- MnPtRh3 in P2_1/m: PET-OMat-S (machine-learned potential) (remark: not the ground state) shear modulus (Hill average) 124.8 GPa, Young's modulus (Hill average) 302.9 GPa, Poisson's ratio (Hill average) 0.213, longitudinal speed of sound in a polycrystal 5.045 km/s, transverse speed of sound in a polycrystal 3.046 km/s, elastic Debye temperature 418.1 K
- Al12Nb2TiW in Cmm2, neutral C(i), supercell size: 48 atoms: optB88-vdW density of states within about 0.4 eV of the Fermi level 0.227 states/eV per atom
- ordered Mo0.75W0.25 in Fm-3m: EAM (force field) volume 15.8 Å³ per atom
- Hf2RhZn in P4/mmm: HSE06 hybrid DFT density of states within about 0.2 eV of the Fermi level 0.411 states/eV per atom, mean Fermi velocity 5.593 10⁵ m/s
- AuKRbSb in P2_1/m, Cs(Rb), substituted fraction x = 1/8: r2SCAN+D3(BJ) substitution energy -0.03 eV
- TaW6, (10-10)-oriented film, ~10 Å thick ({541} of the parent cubic lattice): HSE06 hybrid DFT calculated band gap 0.00 eV
- SrY3Zn4 in P4/mmm, Zr(Sr), substituted fraction x = 1/4: WC density of states within about 0.4 eV of the Fermi level 0.829 states/eV per atom
- HgK4P2(11-20) surface in R-3m, thickness t = 11.2 Å: PET-OMat-S (machine-learned potential) surface energy 0.25 J/m²
- Sc2Ir6B in Fm-3m, (111) surface, 13.8 Å film: OFR2 (remark: doubtful: it includes the strain energy of another functional's geometry) surface energy 2.59 J/m²
- B2 CoGa, Fe(Ga), substituted fraction x = 1/16: DFT (PBEsol) density of states within about 0.4 eV of the Fermi level 0.603 states/eV per atom, spin polarisation near the Fermi level 7.39 %, net spin moment of the cell 7.096 μB, largest spin moment on one atom 2.858 μB
- In2Ga3P5 in I-4m2, neutral In vacancy, 30-atom cell, from the pure elements: DFT-LDA (remark: doubtful: it includes the strain energy of another functional's geometry) formation energy 4.06 eV
- Al2Ta in Pnma, Zr(Ta), substituted fraction x = 1/8: SevenNet-0 (machine-learned potential) substitution energy -0.44 eV